Simulation summary

BaCa2Ge6Ni3Sn3 [No. 42] by DFT (r2SCAN) → mean distance from Ca to its 17 nearest neighbours 3.414 Å
Ba2CaGe6Ni3Sn3 [No. 42] by DFT (r2SCAN) → mean distance from Ca to its 17 nearest neighbours 3.441 Å